Formula; System; Method; Remark; Electric quadrupole coupling constant C_Q of the O-17 nucleus [MHz]
a-InGaZnO4; O atom (bonded to 1 In, 1 Ga and 1 Zn at 1.82 to 2.11 Å), non-defective cell, melt-quench realization 4; LAK on r2SCAN geometries; "such values missed their lab check; a learned potential made the glass"; 5.27